Formula, Symmetry, Method, Remark, Energy difference ΔE with respect to the P21/m phase [meV per atom]
calcium tin sulfide CaSnS2, "P4/mmm, no. 123", HSE06, doubtful, -17.55